DFT results

PBEsol gives a Cr atom occupying a Ta lattice site in orthorhombic tantalum oxide (Ta2O5) (Pmmn) (12.5% Cr) a total spin magnetic moment of the cell of 1 Bohr magnetons.
LDA predicts that a Cu atom occupying a Si lattice site in orthorhombic SiS2 (Ibam) (1 in 12) has a total spin magnetic moment of the cell of 1.002 Bohr magnetons and a largest atomic spin magnetic moment of 0.184 Bohr magnetons.
PBEsol gives a neutral Al monovacancy (site 1 of 2) in rhombohedral GaAl2BAs4 (R3m) (32-atom cell) (remark: doubtful) a total spin magnetic moment of the cell of 0.945 Bohr magnetons.
r2SCAN gives a Cl atom occupying a F lattice site in trigonal lithium strontium copper fluoride (LiSrCuF6) (P312) (1 in 18) a total spin magnetic moment of the cell of 6 Bohr magnetons and a largest atomic spin magnetic moment of 1.237 Bohr magnetons.